formula; space group; case; method; remark; result
gaseous HfCp(OMe); -; name: (cyclopentadienyl)(methoxo)hafnium; B2GP-PLYP-D3(BJ)//ωB97X-D3(BJ); not checked against measurements; "vertical IP 6.10 eV; adiabatic ionization energy (AIE) 5.82 eV"
amorphous 5:1:3 indium-gallium-zinc oxide; -; "O atom (of a hydroxyl; neighbours In at 2.20 Å (which has 6 O), In at 2.29 Å (5 O); H at 0.982 Å; 0.98 Å from the defect) at interstitial H (charge -1; as a hydroxyl; nearest metals In at 2.5 Å, In at 2.6 Å, In at 2.6 Å, In at 2.7 Å and Zn at 3.4 Å)"; HSE06 on r2SCAN geometries; "such values missed their lab check; a learned potential made the glass; it may ionize in a larger cell; metals trap two of the electrons, and in HSE06 such forms are almost never as stable as charge +1; includes a lasting rearrangement of the glass; the sign means little, as η is near 1"; "¹⁷O C_Q 6.07 MHz; electric field gradient asymmetry parameter 0.78"
low-density amorphous InGaZnO4 (5.53 g/cm³); -; "Ga atom (bonded to 4 O; 2.51 Å from the defect) at an O vacancy holding two H (charge +2; as one H on metal and a hydroxyl; the missing O was bonded to 1 In and 2 Ga; nearest metals Ga at 1.7 Å, In at 2.2 Å, Ga at 2.5 Å, Zn at 3.0 Å and Ga at 3.5 Å)"; HSE06 on r2SCAN geometries; "such values missed their lab check; a learned potential made the glass"; ⁷¹Ga C_Q 18.7 MHz
Li2PdAl; F-43m; after r2SCAN structural relaxation; DFT (PBEsol); -; "areal ballistic conductance for transport normal to the (001) plane 0.936 ×10¹⁵ S/m²; areal ballistic conductance for transport normal to the (110) plane 0.886 ×10¹⁵ S/m²; areal ballistic conductance for transport normal to the (111) plane 0.903 ×10¹⁵ S/m²"
gas-phase reaction Ir(CO)4 → Ir(CO)3 + CO; -; -; a collision-limit estimate on PBE0-D3(BJ); not checked against measurements; "maximum possible log10 k∞ at 200 °C, k∞ in s⁻¹ 2.3; maximum possible log10 k∞ at 300 °C, k∞ in s⁻¹ 5.1; maximum possible log10 k∞ at 400 °C, k∞ in s⁻¹ 7.1"
w-ZnO with 50% Mg on the cation sublattice, ordered as complete columns parallel to c; -; Zn24Mg24O48 supercell, cell shape and volume relaxed to zero stress; DFT-LDA; the same calculation in HSE06 missed its lab check; computed E_gap (counting any defect levels) 2.03 eV
substrate-free MoS2 monolayer with sulfur vacancies on 1/16 of its top-face S sites and adsorbed ClF3; -; coverage 0.72 per nm², reacted: split into F2Cl (unbound) and F (on Mo), 1 Cl-F bond opened; rev-vdW-DF2//r2SCAN+rVV10; "not checked against measurements; other products may be lower"; reactive adsorption energy E_ads vs. gas-phase adsorbate (more negative = stronger binding) -3.88 eV
dicalcium nitride; R-3m; after r2SCAN structural relaxation; LAK; without dispersion, so weakly bound layers or chains may lie too far apart; "areal ballistic conductance for transport normal to the (0001) plane 0.0707 ×10¹⁵ S/m²; areal ballistic conductance for transport normal to the (10-10) plane 0.287 ×10¹⁵ S/m²; areal ballistic conductance for transport normal to the (11-20) plane 0.290 ×10¹⁵ S/m²; areal ballistic conductance for transport normal to the (10-11) plane 0.285 ×10¹⁵ S/m²"
(0001) surface of β-Si3N4 with 6.0 OH and 6.0 NH groups per square nanometre; -; "reaction O-[C3H9Si]* + Hf(NMe2)4 → O-Hf(NMe2)3* + [C3H9Si]NMe2 (Hf(NMe2)4 = tetrakis(dimethylamido)hafnium) at a full inhibitor layer of (dimethylamino)trimethylsilane (bound by SiMe3(NMe2) + H* → SiC3H9* + C2H7N; 2.0 per nm²), less one molecule per cell,, 1.50 nm² surface unit cell"; rev-vdW-DF2//r2SCAN+rVV10; "not checked against measurements; an unconfirmed saddle; the slab has a lower form"; "ΔE_TS (vs. separated reactants) 1.36 eV; E_TS − E_IS, with the adsorbed state as initial state (IS) 2.45 eV"
adsorbate-free Ru (0001) facet; -; "surface Ru atom (bonded to 9 Ru, and to Cl of the adsorbate; level with the adsorbate-free surface's top heavy atom; one of 5 alike) beside the adsorbed product of the step SiH2Cl* → SiH2* + Cl* (earlier: SiH2Cl2 dissociates at its bond to Cl), adsorbed at an areal density of 0.99/nm²"; PBEsol ΔSCF on r2SCAN+rVV10 geometries; "its lab check passed, but had no case like this; two H had left the Si atom beforehand, which the equation doesn't show; the product may have lower forms"; "E_B(Ru 3d5/2) (E_F = 0, calibrated to one experimental line) 279.76 eV; binding energy offset of the ruthenium 3d5/2 photoemission peak from the substrate's own peak -0.24 eV"
silicon; -; substitutional Ni dopant, charge -1, spin 1/2, about Cs symmetry, nucleus: Si with 1 Ni at 2.24 Å and 3 Si at 2.30 to 2.38 Å, 2.24 Å from the atom with the most spin; r2SCAN on HSE06 geometries; "not the lowest state that a search found; the ground state is unsure; the isotropic part lacks core polarization"; "²⁹Si Fermi contact term 10.8 MHz; anisotropic HF interaction constant b for ²⁹Si (defined by A∥ = a + 2b) 0.85 MHz"
model SiOCH: methylated a-SiO2, 2.8 Si-CH3 nm⁻², 1.4 OH nm⁻²; -; reaction O-H* + Ru(EtCp)(dmpd) → O-Ru(dmpd)* + EtCpH (Ru(EtCp)(dmpd) = (2,4-dimethylpentadienyl)(ethylcyclopentadienyl)ruthenium), 1.45 nm² surface unit cell; r2SCAN+rVV10; "one patch of a glass that a learned potential made; the slab may have a lower form"; "H–C separation at the saddle point for the bond that forms 1.16 angstrom; Ru–O separation at the saddle point for the bond that forms 2.96 angstrom; d_TS(O–H) of the bond cleaved in the reaction 1.79 angstrom; lower bound on the magnitude of the imaginary vibrational frequency at the transition state 198 cm-1"
Si0.5Ge0.5(100)-p(2×2) (clean, asymmetric-dimer model); -; O atom (bonded to H and C, and to Si of the surface) of intact adsorbed MeOH, adsorbed at an areal density of 0.82/nm²; r2SCAN on r2SCAN+rVV10 geometries; "one random arrangement of the alloy; less sure, as electrons probably drifted into a level that the hole pulls down"; "Bader atomic charge q(O) in the core-hole final state, hole charge counted -0.87 e; Bader electron gain ΔN of the adsorbate in response to core ionization (overestimates the transferred charge) 0.32"
CH2CH adsorbed on CH3C-precovered Rh(111) with 6.0 CH3C per nm²; -; 1.01 nm² surface supercell; optB88-vdW//rev-vdW-DF2; the same calculation in rev-vdW-DF2 missed its lab check on clean surfaces; "E_form using CH4 gas and H2 gas as references 1.88 eV; change in adsorption energy relative to the clean surface (positive = weaker binding) 0.26 eV"
bare Si(100), with buckled dimers (p(2×2)) versus amorphous SiO2 with 4.1 OH per nm²; -; initial uptake of Si2H6 with no inhibitor, precursor at 10 Pa; transition-state theory on r2SCAN+rVV10 (no better than guessing on published processes); "this method missed its lab check on sticking probabilities; first steps on ideal surfaces, not a film's selectivity; one patch of a glass that a learned potential made; the limits are for a further step that takes 1 s or no time; the slab has a lower form; this approach missed its lab check on selectivity"; "log10 relative uptake rate (bare Si vs. SiO2, 500 °C, lower limit) 8.4; log10 relative uptake rate (bare Si vs. SiO2, 600 °C, lower limit) 6.9; upper limit of the log10 uptake rate ratio, bare Si vs. SiO2, at 500 °C 9.8; upper limit of the log10 uptake rate ratio, bare Si vs. SiO2, at 600 °C 8.7"
protonolysis reaction SiHCl3(g) + CH3OH(g) → SiHCl2OCH3(g) + HCl(g); -; -; PBE0-D3(BJ)//ωB97X-D3(BJ); the same calculation in ωB97M-V missed its lab check on activation energies; ΔH‡(298 K) relative to separated reactants on the singlet surface 43.8 kJ/mol
ZnEt2 adsorbed on hydroxylated monoclinic HfO2(001), with 7.6 bridging OH per nm²; -; coverage 0.95 × 10¹⁴ cm⁻², molecular state; RPBE-D3//r2SCAN+rVV10; not checked against measurements; adsorption energy, negative when adsorption is favourable -0.91 eV
O vacancy near the amorphous SiO2/amorphous InGaZnO4 interface; -; depth in a-InGaZnO4 = 3.1 Å, relative to interface 2; HISS; "one site in one model; a metastable level in HSE06; the glass itself may hold the carrier; a lower structure may be missing; the same calculation in HSE06 missed its lab check"; E_t − E_v (+2/+1), a-InGaZnO4 3.05 eV
an adlayer of CHC on Ni/Si-terminated NiSi(010) (axes b < a < c); -; 1.16 nm² cell; r2SCAN+rVV10//rev-vdW-DF2; "not checked against measurements; the surface itself rearranges"; average formation energy per adsorbate at a coverage of 10.4 nm⁻², relative to gas-phase CH4 and H2 3.86 eV
sp²-bonded amorphous BN; -; reaction B-N + NH3 → B-NH2 + H-N of one molecule with one B-N bond, lowest located in a site search for this bond type; r2SCAN+rVV10; "barely checked against measurements; the glass is a bond-switching model; probably about 0.2 eV too low, to judge by coupled cluster on molecules"; reaction barrier measured from the free molecule and the empty glass -1.13 eV
Ge–O bond cleavage in Ge(OH)3-OGe(OH)3 (a cluster model of GeO2) by HF in aqueous solution; -; microsolvated by 3 extra waters, 1 mol/L etchant, associative route; ωB97M-V/SMD//B3LYP-D4; "this method missed its lab check; in ωB97M-V/SMD it lies below a neighboring minimum, so is no barrier from that side"; ΔG‡(TS2, H transfer) measured from the separated reactants at 25 °C 12.2 kJ/mol
aluminum nitride; -; complex of C incorporated on the N sublattice and Ge incorporated on the Al sublattice, ground-state structure at each charge state q; HSE06 hybrid DFT; not checked against measurements; "trace of the relaxation volume tensor for q = +1, E_F at the VBM 4.2 Å³; Ω_rel for q = +1 with E_F at the conduction-band minimum 11.2 Å³; change in formation energy per unit tensile biaxial strain in the (001) plane for charge state +1 with the Fermi level at the valence band maximum -26 meV/%; strain derivative of the defect formation energy for uniaxial stress along [100] (tensile strain positive), charge state +1, E_F at the VBM, minimum over defect orientations -12 meV/%; formation energy change per unit tensile strain under [100] uniaxial stress, highest value over orientations, q = +1, E_F at the valence band maximum -8 meV/%"
gaseous ZnH(tBu); -; name: (tert-butyl)hydridozinc; r2SCAN-D4//ωB97X-D3(BJ); "not checked against measurements; the ion is at best metastable"; "adiabatic electron affinity (EA_a) -0.17 eV; VDE (anion) 0.48 eV"
4H-silicon carbide; -; complex of a C interstitial and an O interstitial, 4H polytype, charge 0, C1 symmetry, local vibrational mode: the 6th highest of 6, in a phonon gap; r2SCAN meta-GGA; its lab check passed, but had no case like this; change in harmonic wavenumber when one silicon-28 atom 1.72 Å from the defect's carbon is replaced by silicon-30 -4.0 cm-1